Computed values

We ran PET-OMAD-S (machine-learned potential) on trigonal ZnCd2SeTe2 (No. 156) ((0001)-plane biaxial strain: +0.75%) and found that its volume per atom is 30 Å3/atom.
We ran DFT-PBEsol on Li2GaPTe (P4/mmm) and found that its lowest optical phonon frequency at Γ (imaginary shown as negative) is 32.10 cm^-1.
We ran DFT-PBE on tetragonal SnTlLiSb2 (No. 115) and found that its average DOS within approximately ±0.2 eV of the Fermi level is 0.303 states/eV per atom.
When AgNi (P4/mmm) (+2.4% uniaxial strain along [001]) is calculated with EAM (force field), the E_strained − E_unstrained is 1.386 meV/atom and the uniaxial stress (tension positive) is 1.348 GPa.
We ran DFT-PBE on hexagonal YBe2N2Cl (No. 187) and found that its a is 3.124 Å, its lattice constant c is 8.431 Å, its density is 3.971 g/cc, its mean distance to the closest neighbouring atom is 2.012 Å, its shortest Y nearest-neighbour distance is 2.373 Å and its d_max from Y to its first coordination shell is 2.373 Å.
We ran DFT-PBE on tetragonal ordered Ge0.5Si0.5S2 (No. 82) (under uniaxial strain of +3% in the [001] direction) and found that its computed lowest direct bandgap is 2.455 eV.
When monoclinic Ti3SiSe8 (No. 12) ((100)-plane biaxial strain: -2.4%) is calculated with DFT-PBEsol, the volume per atom is 20 Å3/atom.
When CsSrCl3 (P1) is calculated with DFT-PBE, the computed lowest direct bandgap is 5.162 eV.